Calculated properties

formula	case	functional	remark	result
bare monoclinic HfO2(001)	C atom (bonded to O and Mo; one of 5 alike) of intact adsorbed Mo(CO)6, coverage 0.95 per nm²	HSE06 ΔSCF on r²SCAN+rVV10 geometries	its lab check passed, but had no case like this; the surface is metastable, as it has a lower form; a bond of the surface opens	C 1s core-level binding energy (CLBE, from the surface's pre-adsorption vacuum level, aligned to one measured peak) 292.41 eV
the gas-phase protolysis CuI + H2O2 → Cu(OOH) + HI	-	ωB97X-D3(BJ)	-	reacting Cu-I bond length in reactant 1 2.37 Å; Mayer bond order of the reacting Cu-I bond in the first reactant 1.04; Hirshfeld partial charge on the Cu atom of the first reactant 0.36 e; length of the hydrogen–oxygen bond that reacts in the second reactant 0.97 Å; Mayer bond index for the H-O bond that reacts in the second reactant 0.98